First-principles data

formula, system, functional, remark, initial-state In 1s binding energy relative to the average for indium in the defect-free film [eV], initial-state ΔBE(In 1s) vs. the same atom without the defect [eV]
amorphous In-Ga-Zn oxide (In:Ga:Zn = 3:1:1), "In atom (bonded to 5 O; 3.00 Å from the defect) at interstitial H (charge -1; as a hydroxyl; nearest metals In at 2.7 Å, In at 2.7 Å, In at 2.9 Å, In at 3.0 Å and Ga at 3.0 Å)", DFT (r2SCAN), "not checked against measurements; a learned potential made the glass; metals trap two of the electrons, and in HSE06 such forms are almost never as stable as charge +1; without the cell's charged background, about 0.2 eV higher per unit of positive charge; with the core hole its sign may differ", 0.30, 0.06
amorphous In-Ga oxide (In:Ga = 2:1), "In atom (bonded to 6 O; 3.44 Å from the defect) at an O vacancy holding one H (charge +1; as H on metal; the missing O was bonded to 2 In and 1 Ga; nearest metals In at 2.0 Å, In at 2.1 Å, Ga at 2.8 Å, In at 3.1 Å and Ga at 3.2 Å)", DFT (r2SCAN), "not checked against measurements; a learned potential made the glass; includes a lasting rearrangement of the glass; without the cell's charged background, about 0.2 eV higher per unit of positive charge; with the core hole its sign may differ", 0.15, -0.14
amorphous phase of InGaZnO4 (270 K/ps quench), "In atom (bonded to 6 O; 2.92 Å from the defect) at interstitial H (charge +1; as a hydroxyl; nearest metals Zn at 2.6 Å, Zn at 2.6 Å, Zn at 2.7 Å, In at 2.9 Å and Ga at 3.1 Å)", DFT (r2SCAN), "not checked against measurements; a learned potential made the glass; without the cell's charged background, about 0.2 eV higher per unit of positive charge; with the core hole its sign may differ", -0.29, 0.08
a-In–Ga–Zn–O with cation ratio In:Ga:Zn = 10:1:1, "In atom (bonded to 6 O; 3.60 Å from the defect) at an O vacancy holding one H (charge +1; as H on metal; the missing O was bonded to 3 In; nearest metals In at 1.9 Å, In at 2.2 Å, In at 2.8 Å, In at 3.3 Å and In at 3.6 Å)", DFT (r2SCAN), "not checked against measurements; a learned potential made the glass; without the cell's charged background, about 0.2 eV higher per unit of positive charge; with the core hole its sign may differ", 0.40, -0.07